r²SCAN+rVV10 predicts that antipolar orthorhombic (Pbca) HfO2 with Sc on 6.25% of the cation sites and P on 6.25% of the cation sites (stress-free, one quasi-random Hf28Sc2P2O64 cell) has an effective CN of Sc of 5.9, a mean bond length at Sc sites of 2.128 Å, an effective CN of Hf of 6.5, a mean bond length at Hf sites of 2.123 Å, an effective CN of P of 4.0 and a mean bond length at P sites of 1.565 Å.